Crystal	Symmetry	System	Functional	Isotropic ¹⁷O hyperfine coupling a [MHz]	Axial ¹⁷O hyperfine coupling b (A∥ = a + 2b) [MHz]	Quadrupole coupling eQVzz/h of ¹⁷O [MHz]	Field-gradient asymmetry η	Net spin on the atom (in its Voronoi cell) [electrons]	Net s spin on the atom (in its PAW sphere) [electrons]
alpha-quartz SiO2	P3221	Zr on Si's site next to interstitial O, charge +2, spin 1, about C1 symmetry, nucleus: O with 1 Si at 1.62 Å and 1 Zr at 1.94 Å, 2.62 Å from the atom with the most spin	HSE06 hybrid DFT	-3.40	-2.28	-2.96	0.24	0.023	0.001